Simulation summary

Compound; Space group; System; experimental value; Method; Remark; Result
LaCoAl4; Pmma; -; -; linear response in r2SCAN; -; electron-phonon coupling λ 0.19
Ba2ZnN2; I4/mmm; -; -; B3LYP; -; "electronic permittivity 5.48; lowest optical vibration at Γ 76 cm⁻¹; highest vibration at Γ, with the longitudinal shift 736 cm⁻¹"
calcium ferrite-type NaTi2O4; -; -; -; r²SCAN; -; bulk modulus 157 GPa
monoclinic barium tin oxide Ba2Sn3O8; C2/m; -; -; r2SCAN0; without LO-TO splitting; top optical phonon 655 cm⁻¹
tetragonal ZrSiO4 (zirconium silicate); I4_1/amd; gap: HSE06, wavelength: 589, thickness: 500; refractive index 1.923 (zircon, at 589 nm, approximate), size of the birefringence 0.059 (zircon, high-type zircon); r2SCAN with independent particles and HSE06's gap, at long wavelengths; -; "long-wave refractive index by independent particles 1.888; long-wave birefringence by independent particles 0.057"
orthorhombic palladium sulfide Pd2S3; Pmmn; -; -; DD-r2SCANH with spin-orbit coupling; -; excess of the least direct gap over the band gap by DD-r2SCANH 0.23 eV
monoclinic TlUO2(HSeO3)(SeO3); P2_1/c; -; -; HSE06; -; computed least direct gap 3.86 eV
monoclinic Cu2ZnSiSeS3; Cm; -; -; r²SCAN; -; lattice thermal conductivity in its best direction at 300 K by the Boltzmann equation in r2SCAN 7.36 W/(m K)
tetragonal cadmium beryllium sulfide Cd3BeS4; I-42m; -; -; r2SCAN+rVV10; -; energy of formation -0.9 eV per atom
LiTaO3; R-3c; (02-21) surface; -; r²SCAN; -; surface energy 1.3 J/m²
NaV3O7; Pmmn; -; -; r2SCAN+U; -; "largest atomic moment 0.66 μB; magnetisation 0.00 T; lead of parallel spins over the best other order -8 meV per magnetic atom"
FeP4; C2221; -; -; r²SCAN; -; "shear modulus 131 GPa; Young's modulus 303 GPa"